Simulation summary

DFT-r2SCAN run on Mg₂Pt₃Si₂ (R3m, rhombohedral) finished: mean Bader charge (Mg) = 1.64 e, mean Bader charge (Pt) = -1.45 e, mean Bader charge (Si) = 0.54 e
DFT-r2SCAN run on CaPtAg (Imma, orthorhombic) finished: mean Bader charge (Ca) = 1.38 e, mean Bader charge (Pt) = -1.07 e, mean Bader charge (Ag) = -0.31 e
DFT-r2SCAN run on MgTaPt6 (P4/mmm) finished: mean Bader charge (Mg) = 1.65 e, mean Bader charge (Ta) = 1.89 e, mean Bader charge (Pt) = -0.59 e
r2SCAN+U run on La₂NiPdO₆ (R3̄, rhombohedral) finished: mean Bader charge (La) = 2.16 e, mean Bader charge (Ni) = 1.36 e, mean Bader charge (Pd) = 1.43 e, mean Bader charge (O) = -1.18 e
DFT-r2SCAN run on KSrF₃ (Pnma, orthorhombic) finished: mean Bader charge (K) = 0.89 e, mean Bader charge (Sr) = 1.70 e, mean Bader charge (F) = -0.86 e
DFT-r2SCAN run on Ca3Au3Zn8 (Immm) finished: mean Bader charge (Ca) = 1.40 e, mean Bader charge (Au) = -0.96 e, mean Bader charge (Zn) = -0.17 e
r2SCAN+rVV10 run on SiSb (C2/m, monoclinic) finished: mean Bader charge (Si) = 0.06 e, mean Bader charge (Sb) = -0.06 e
r2SCAN+rVV10 run on SrIrGe (P4/nmm, tetragonal) finished: mean Bader charge (Sr) = 1.24 e, mean Bader charge (Ir) = -0.86 e, mean Bader charge (Ge) = -0.37 e
DFT-r2SCAN run on Ta₂Co₃Ni₂ (C2/m, monoclinic) finished: mean Bader charge (Ta) = 1.17 e, mean Bader charge (Co) = -0.38 e, mean Bader charge (Ni) = -0.60 e
r2SCAN+U run on CrTaO₄ (C2/m, monoclinic) finished: mean Bader charge (Cr) = 1.92 e, mean Bader charge (Ta) = 2.99 e, mean Bader charge (O) = -1.23 e
DFT-r2SCAN run on Ca₅MgAg₄ (P4/mmm, tetragonal) finished: mean Bader charge (Ca) = 1.31 e, mean Bader charge (Mg) = -0.94 e, mean Bader charge (Ag) = -1.40 e
DFT-r2SCAN run on Ca₄Cu₂Ga₃ (C2/m, monoclinic) finished: mean Bader charge (Ca) = 1.18 e, mean Bader charge (Cu) = -0.93 e, mean Bader charge (Ga) = -0.96 e
DFT-r2SCAN run on B-type Sc₂O₃ finished: mean Bader charge (Sc) = 2.08 e, mean Bader charge (O) = -1.39 e
DFT-r2SCAN run on Y₃Rh₂In₄ (P6̄, hexagonal) finished: mean Bader charge (Y) = 1.62 e, mean Bader charge (Rh) = -1.55 e, mean Bader charge (In) = -0.44 e
r2SCAN+rVV10 run on La₂ScSb₂ (P4/mbm, tetragonal) finished: mean Bader charge (La) = 1.30 e, mean Bader charge (Sc) = 0.87 e, mean Bader charge (Sb) = -1.74 e
DFT-r2SCAN run on SrRhAgGe (P4/nmm, tetragonal) finished: mean Bader charge (Sr) = 1.39 e, mean Bader charge (Rh) = -0.60 e, mean Bader charge (Ag) = -0.47 e, mean Bader charge (Ge) = -0.32 e
DFT-r2SCAN run on CaHfAu₂ (P4/mmm, tetragonal) finished: mean Bader charge (Ca) = 1.39 e, mean Bader charge (Hf) = 1.83 e, mean Bader charge (Au) = -1.61 e
DFT-r2SCAN run on Li2CuH3 (C2/c) finished: mean Bader charge (Li) = 0.88 e, mean Bader charge (Cu) = 0.02 e, mean Bader charge (H) = -0.60 e
DFT-r2SCAN run on matlockite-type BaClF (P4/nmm) finished: mean Bader charge (Ba) = 1.67 e, mean Bader charge (Cl) = -0.82 e, mean Bader charge (F) = -0.85 e
DFT-r2SCAN run on Ga (C2/m, monoclinic) finished: mean Bader charge (Ga) = 0.00 e
r2SCAN+rVV10 run on AgSnGeTe₃ (P2₁/m, monoclinic) finished: mean Bader charge (Ag) = 0.11 e, mean Bader charge (Sn) = 0.68 e, mean Bader charge (Ge) = 0.39 e, mean Bader charge (Te) = -0.39 e
r2SCAN+rVV10 run on Sr₈Bi₃AsI₄ (R3̄m, rhombohedral) finished: mean Bader charge (Sr) = 1.43 e, mean Bader charge (Bi) = -1.96 e, mean Bader charge (As) = -2.06 e, mean Bader charge (I) = -0.88 e
DFT-r2SCAN run on SrPdSn (C2/m) finished: mean Bader charge (Sr) = 1.38 e, mean Bader charge (Pd) = -0.99 e, mean Bader charge (Sn) = -0.39 e
r2SCAN+U run on Bi₆VO₈(PO₄)₂ (C2, monoclinic) finished: mean Bader charge (Bi) = 2.02 e, mean Bader charge (V) = 2.24 e, mean Bader charge (P) = 3.85 e, mean Bader charge (O) = -1.38 e
DFT-r2SCAN run on NiRh₃Ga₂ (P4/mmm, tetragonal) finished: mean Bader charge (Ni) = 0.28 e, mean Bader charge (Rh) = -0.54 e, mean Bader charge (Ga) = 0.67 e
DFT-r2SCAN run on Er5Ni3Al3Ge4 (Pmmn) finished: mean Bader charge (Er) = 1.50 e, mean Bader charge (Ni) = -1.16 e, mean Bader charge (Al) = 0.75 e, mean Bader charge (Ge) = -1.56 e
DFT-r2SCAN run on Sc6Mg5Zn (Cmmm) finished: mean Bader charge (Sc) = 1.03 e, mean Bader charge (Zn) = -2.45 e
DFT-r2SCAN run on AuHf₄S₈ (F4̄3m, cubic) finished: mean Bader charge (Au) = 0.28 e, mean Bader charge (Hf) = 2.19 e, mean Bader charge (S) = -1.13 e
DFT-r2SCAN run on Ca₂Ag₂Zn (P4/mbm, tetragonal) finished: mean Bader charge (Ca) = 1.36 e, mean Bader charge (Ag) = -1.11 e, mean Bader charge (Zn) = -0.48 e
DFT-r2SCAN run on Na₆Au₂O (Fm3̄m, cubic) finished: mean Bader charge (Na) = 0.78 e, mean Bader charge (Au) = -1.35 e, mean Bader charge (O) = -1.56 e
DFT-r2SCAN run on YHf₃Rh₄ (R3̄m, rhombohedral) finished: mean Bader charge (Y) = 1.67 e, mean Bader charge (Hf) = 1.60 e, mean Bader charge (Rh) = -1.61 e
r2SCAN+rVV10 run on C₁₁H₁₇N₃O₄S (P1̄, triclinic) finished: mean Bader charge (C) = 0.41 e, mean Bader charge (H) = 0.20 e, mean Bader charge (O) = -1.18 e, mean Bader charge (N) = -1.00 e, mean Bader charge (S) = -0.15 e